## reactant-side complex (gas-phase protolysis, Rh(NH<sub>2</sub>)Cl<sub>2</sub> + NH<sub>3</sub> → Rh(NH<sub>2</sub>)<sub>2</sub>Cl + HCl), total spin 1
ωB97X-D3(BJ) results
r_Rh–Cl (bond cleaved in the reaction): 2.27 Å
Mayer bond order (MBO) of the Rh–Cl bond cleaved during the reaction: 0.89
r_H–N (bond cleaved in the reaction): 1.02 Å
Mayer bond order (MBO) of the H–N bond cleaved during the reaction: 0.96
separation of the rhodium and nitrogen atoms between which the reaction forms a bond: 2.13 Å
Rh-N MBO (bond formed on reaction): 0.46